When 6H-silicon carbide (space group P6₃mc) (initial structure: P63mc, variant 2) is calculated with PBE+D3(BJ) (remark: doubtful: it includes the strain energy of another functional's geometry), the energy relative to the P63mc (form 1) structure is -0.09 meV/atom.

When 4H-zinc sulfide (space group P6₃mc) (initial structure: P63mc, variant 2) is calculated with RPBE (remark: doubtful: it includes the strain energy of another functional's geometry), the energy relative to the P63mc (form 1) structure is 0.27 meV/atom.

When mercury sulfide (space group P6₃/mmc) is calculated with DFT (PBE) (remark: doubtful: it includes the strain energy of another functional's geometry), the energy relative to the P63mc (form 1) structure is 252.5 meV/atom.

When wurtzite zinc telluride (space group P6₃mc) (starting prototype: wurtzite) is calculated with RPBE (remark: doubtful: it includes the strain energy of another functional's geometry), the energy relative to the P63mc (form 1) structure is 3.67 meV/atom.

When zirconium carbide (space group P6₃mc) (initial structure: P63mc, variant 2) is calculated with MACE-MPA-0 (machine-learned potential), the energy relative to the P63mc (form 1) structure is 6.92 meV/atom.

When zinc-blende hafnium carbide is calculated with DFT (PBE), the energy relative to the P63mc (form 1) structure is 89.63 meV/atom.